* tetragonal KLiZnSe₂ [I4̄m2]: r²SCAN CBM effective mass 0.22 mₑ
* Be3MgSeTe3 [R3m]: HSE calculated lowest direct bandgap 2.453 eV, reciprocal of the direction-averaged inverse hole effective mass 0.424 mₑ
* tetragonal GaAl₂BN₄ [I4̄2m], pressurized to 6 GPa: r²SCAN volume change -2.358 %
* rhombohedral Fe₃Mo₃Ge₂ [R32]: r2SCAN+rVV10 (remark: doubtful: it includes the strain energy of another functional's geometry) enthalpy of mixing ΔH_mix from the Pm3̄n end members Fe₃Ge and Mo₃Ge 244.9 meV atom⁻¹